First-principles data

crystal  space group  measured  theory  electronic contribution to the dielectric constant  lowest zone-center optical phonon frequency [cm-1]  highest Γ-point phonon frequency including LO–TO splitting [cm-1]
rubidium hexafluorotitanate  P-3m1  -  DFT-r2SCAN  2.27  73  664
wurtzite lithium fluoride  -  LiF (Fm-3m): electronic permittivity 1.96  DFT-r2SCAN  1.83  152  691